Computed values

| Crystal | Space group | System | Functional | Remark | Result | experiment |
|---|---|---|---|---|---|---|
| rhombohedral Al2Se3 | R-3m, No. 166 | - | r²SCAN+rVV10 | - | ΔEf -0.92 eV per atom | Al2Se3 (monoclinic, Cc): formation enthalpy = -566.9 kJ/mol (298.15 K) |
| tetragonal HfTiN2 | I4_1/amd, No. 141 | - | SOGGA | - | density of states within about 0.2 eV of the Fermi energy 0.366 states/eV per atom | - |
| tetragonal MgScSe2 | P4/mmm, No. 123 | - | HISS | - | calculated Eg 0.00 eV | - |
| YMoO3 | Pnma | +1.2% uniaxial strain along [001] | HSE | not the ground state | maximum spin magnetic moment on a single atom 1.934 μB; E_strained − E_unstrained 0.921 meV atom⁻¹; longitudinal stress in uniaxial tension (+) or compression (−) 1.983 GPa | - |
| Ti3AlN2 | P63/mmc | - | GGA-PBEsol | - | density of states within about 0.4 eV of the Fermi energy 0.451 states/eV per atom; Voigt–Reuss–Hill shear modulus 134.7 GPa; E_VRH 326.8 GPa; single-crystal elastic constant C11 363.3 GPa; single-crystal elastic constant C12 88.46 GPa; single-crystal elastic constant C13 116.4 GPa | - |
| orthorhombic Ga5PAs3Sb | Imm2, No. 44 | on the lattice of Al5PAs3Sb | optB86b-vdW | - | calculated Eg 0.17 eV | - |
| triclinic GaPS2Se2 | P1, No. 1 | - | r²SCAN | - | static dielectric constant ε0 8.5 | - |
| monoclinic GaScInN3 | P2/m, No. 10 | - | MACE-MPA-0 (machine-learned potential) | - | ΔEf -0.51 eV per atom | - |